formula & symmetry & case & method & remark & result \\
\hline
Lu6Se5 & C2/m & biaxially strained by +0.8% in the (001) plane & r2SCAN+D3(BJ)-ATM & - & density of states within about 0.4 eV of the Fermi level 0.530 states/eV per atom \\
TaMnPtRh & I-4m2 & - & hybrid DFT (HSE06) & - & density of states within about 0.4 eV of the Fermi level 0.310 states/eV per atom; largest spin moment on one atom 4.330 μB \\
Sn6TeSe & Pmm2 & - & hybrid DFT (HSE06) & doubtful & density of states within about 0.4 eV of the Fermi level 0.377 states/eV per atom \\
MnPd8 & I4/mmm & spins alternating (110) planes & DFT (r2SCAN) & - & density of states within about 0.4 eV of the Fermi level 1.122 states/eV per atom; largest spin moment on one atom 4.282 μB \\
CrRu2ZnCd & Pmmn & - & BEEF-vdW & - & density of states within about 0.4 eV of the Fermi level 0.828 states/eV per atom \\
VPt3Se5Te3 & P3m1 & - & rVV10 & - & density of states within about 0.4 eV of the Fermi level 0.432 states/eV per atom; spin polarisation near the Fermi level 46.71 %; largest spin moment on one atom 1.713 μB \\
Sn3WTe2S2Se4 & Pm & - & rev-vdW-DF2 & - & density of states within about 0.4 eV of the Fermi level 0.342 states/eV per atom \\
Ta2W9Mo & P-3m1 & biaxially strained by +0.8% in the (11-20) plane & DFT (r2SCAN) & - & density of states within about 0.4 eV of the Fermi level 0.368 states/eV per atom; energy relative to the unstrained cell 3.013 meV/atom; mean in-plane stress, positive in tension 3.891 GPa \\
CrWB8 & Pmn21 & under 8 GPa & revTPSS & - & density of states within about 0.4 eV of the Fermi level 0.110 states/eV per atom \\
LaNi2B2C & I4/mmm & in the UNi2B2C lattice & PBEsol+SOC & - & density of states within about 0.4 eV of the Fermi level 0.443 states/eV per atom \\
W18O49 & P2/m & - & HSE12 & - & density of states within about 0.4 eV of the Fermi level 0.144 states/eV per atom \\
Y4SnPTe2 & Imma & C2/m ordering, 46% unlike pairs & DFT-PBEsol & - & density of states within about 0.4 eV of the Fermi level 0.324 states/eV per atom; energy relative to the P2/m order with 46% unlike pairs 0.428 meV/atom \\